La5CuS8 (space group I-4); r²SCAN shifted to the HSE06 gap; refractive index at 589 nm (across c) 2.81; refractive index at 589 nm (along c) 2.75
MgPt6Sb (space group P4/mmm), 121Sb Mössbauer spectrum; DFT (r2SCAN); isomer shift against InSb (Sb) 0.81 mm/s; quadrupole coupling (Sb) 0.16 mm/s; field gradient Vzz (Sb) -0.36 ×10²¹ V/m²; field gradient's asymmetry (Sb) 0.00
La2Cu4GaAl (space group P-3m1); DFT (r2SCAN); calculated band gap 0.0 eV
MgAl2TeO6 (space group C2/c); DFT (r2SCAN); energy above hull 72 meV/atom; cohesive energy 5.37 eV/atom; density 4.35 g/cm³; formation energy with spin-orbit coupling -2.539 eV/atom
nickel hydrazinium sulfate (space group P-1); r²SCAN+U+rVV10; elastic constant (C24) -3.7 GPa; elastic constant (C25) 1.5 GPa; elastic constant (C26) 13.9 GPa; elastic constant (C34) -1.0 GPa; elastic constant (C35) 2.8 GPa; elastic constant (C36) -1.7 GPa
Ba3Cu6Ga5 (space group Immm); DFT (r2SCAN); electrons per atom (filled shells, Ga 4p) 2.7; band centre from the Fermi level (filled shells, Ga 4p) -2.29 eV
Zr2NbSi2 (space group P4/mbm); DFT (r2SCAN); electrons per atom (filled shells, Zr 4d) 3.2; band centre from the Fermi level (filled shells, Zr 4d) -2.10 eV; electrons per atom (filled shells, Nb 4d) 4.3; band centre from the Fermi level (filled shells, Nb 4d) -1.59 eV; electrons per atom (filled shells, Si 3p) 2.9; band centre from the Fermi level (filled shells, Si 3p) -3.14 eV
BaMgAu2In (space group I-4m2); DFT (r2SCAN); interband ε2 (0.5 eV) 69; interband ε2 (0.75 eV) 45; interband ε2 (1 eV) 38; interband ε2 (1.25 eV) 23; interband ε2 (1.5 eV) 21; interband ε2 (2 eV) 9.4